{"formula": "orthorhombic Sc-Zn-Hg-Al compound Sc6Zn2HgAl3", "sg": "Cmmm, #65", "xc": "r²SCAN", "average distance from Hg to its 8 nearest neighbors [angstrom]": 2.942}